Compound & Space group & Functional & Computed electronic band gap [eV] \\
\hline
La4Co2Sn5 & C2/m & PBEsol & 0.00 \\
triclinic Tl$_{5}$In$_{3}$Zr$_{2}$Te$_{8}$ & #1 & HSE06 & 0.62 \\